Calculated properties

trigonal NbZr5C6 (niobium zirconium carbide) (space group P-3m1, No. 164), on the lattice of NbTi5C6 by DFT (r2SCAN) (remark: without LO-TO splitting) -> highest phonon wavenumber at q = 0 (without LO–TO splitting) 843 cm⁻¹
tetragonal K2CdGeS4 (space group I-4, No. 82) by DFT-PBEsol (remark: without LO-TO splitting) -> highest phonon wavenumber at q = 0 (without LO–TO splitting) 379 cm⁻¹
monoclinic As2Se3 (diarsenic triselenide) (space group C2/m, No. 12), +3% uniaxial strain along [100], other dimensions held by PET-OMat-S+D3(BJ) (machine-learned potential) (remark: without LO-TO splitting) -> highest phonon wavenumber at q = 0 (without LO–TO splitting) 246 cm⁻¹
In6AlAs7 (space group R3m) by DFT (r2SCAN) (remark: without LO-TO splitting) -> highest phonon wavenumber at q = 0 (without LO–TO splitting) 359 cm⁻¹
tetragonal Na2HfCl4Br2 (space group I4/m, No. 87) by DFT-PBEsol (remark: without LO-TO splitting) -> highest phonon wavenumber at q = 0 (without LO–TO splitting) 302 cm⁻¹
zinc orthosilicate-II, at 9 GPa by r²SCAN+D3(BJ)-ATM (remark: without LO-TO splitting) -> highest phonon wavenumber at q = 0 (without LO–TO splitting) 979 cm⁻¹
cubic LiHfIrGe (lithium hafnium iridium germanide) (space group F-43m, No. 216) by PET-OMat-S (machine-learned potential) (remark: without LO-TO splitting) -> highest phonon wavenumber at q = 0 (without LO–TO splitting) 383 cm⁻¹
tetragonal ordered LiIn0.5Ga0.5O2 (space group I-4, No. 82) by DFT (r2SCAN) (remark: without LO-TO splitting) -> highest phonon wavenumber at q = 0 (without LO–TO splitting) 662 cm⁻¹
TaSe2 (space group R-3m) by optB88-vdW (remark: without LO-TO splitting) -> highest phonon wavenumber at q = 0 (without LO–TO splitting) 256 cm⁻¹
tetragonal HfSnO4 (hafnium tin oxide) (space group I-4m2, No. 119), +0.8% biaxial strain in the (110) plane by DFT-PBEsol (remark: without LO-TO splitting) -> highest phonon wavenumber at q = 0 (without LO–TO splitting) 708 cm⁻¹
orthorhombic Ni-Au-In compound NiAuIn (space group Imma, No. 74) by PET-OMat-S (machine-learned potential) (remark: without LO-TO splitting) -> highest phonon wavenumber at q = 0 (without LO–TO splitting) 237 cm⁻¹
hexagonal La-Pt-Sn compound LaPtSn (space group P-6m2, No. 187), -3.6% biaxial strain in the (11-20) plane by DFT-PBEsol (remark: without LO-TO splitting) -> highest phonon wavenumber at q = 0 (without LO–TO splitting) 185 cm⁻¹
CaAuH3 (space group R3m) by DFT (LDA) (remark: doubtful: it relaxed to a cell whose proportions differ from the given one's by over 8%; without LO-TO splitting) -> highest phonon wavenumber at q = 0 (without LO–TO splitting) 1747 cm⁻¹
rhombohedral TiInSeS (space group R3m, No. 160) by DFT (r2SCAN) (remark: without LO-TO splitting) -> highest phonon wavenumber at q = 0 (without LO–TO splitting) 362 cm⁻¹
monoclinic K2Tl3InI6 (potassium thallium indium iodide) (space group C2, No. 5) by PET-OMAD-S (machine-learned potential) (remark: without LO-TO splitting) -> highest phonon wavenumber at q = 0 (without LO–TO splitting) 115 cm⁻¹
hexagonal Cd2MnS3 (cadmium manganese sulfide) (space group P63mc, No. 186) by DFT (r2SCAN) (remark: not the ground state; without LO-TO splitting) -> highest phonon wavenumber at q = 0 (without LO–TO splitting) 324 cm⁻¹
orthorhombic Re-Ga compound Re5Ga (space group Cmmm, No. 65) by DFT-PBEsol (remark: without LO-TO splitting) -> highest phonon wavenumber at q = 0 (without LO–TO splitting) 212 cm⁻¹
InGaAsSb (space group Cc) by PET-OMAD-S (machine-learned potential) (remark: without LO-TO splitting) -> highest phonon wavenumber at q = 0 (without LO–TO splitting) 242 cm⁻¹
rhombohedral elemental selenium (space group R-3, No. 148) by rVV10 (remark: without LO-TO splitting) -> highest phonon wavenumber at q = 0 (without LO–TO splitting) 204 cm⁻¹; vs measured: Se (trigonal, P3121): highest zone-centre phonon = 29.5 meV (A1 mode, Raman)
rutile vanadium(IV) oxide (space group P42/mnm, No. 136) by PET-OMat-S (machine-learned potential) (remark: doubtful: it relaxed to a cell whose proportions differ from the given one's by over 8%; without LO-TO splitting) -> highest phonon wavenumber at q = 0 (without LO–TO splitting) 772 cm⁻¹; vs measured: VO2 (low-temperature phase, P21/c): highest zone-centre phonon = 710 cm⁻¹ (infrared-active, E perpendicular to a_m, infrared spectroscopy)
rhombohedral Nb2AuC (niobium gold carbide) (space group R-3m, No. 166), +1.5% biaxial strain in the (10-10) plane, other dimensions held by DFT-PBEsol (remark: without LO-TO splitting) -> highest phonon wavenumber at q = 0 (without LO–TO splitting) 655 cm⁻¹
hexagonal ZnP2 (zinc diphosphide) (space group P63/mmc, No. 194) by optB88-vdW (remark: without LO-TO splitting) -> highest phonon wavenumber at q = 0 (without LO–TO splitting) 372 cm⁻¹
GaInPSb (space group I212121) by DFT (r2SCAN) (remark: without LO-TO splitting) -> highest phonon wavenumber at q = 0 (without LO–TO splitting) 319 cm⁻¹
Ba2YAu5S6 (space group C2/m) by PET-MAD-S 1.6 (machine-learned potential) (remark: without LO-TO splitting) -> highest phonon wavenumber at q = 0 (without LO–TO splitting) 331 cm⁻¹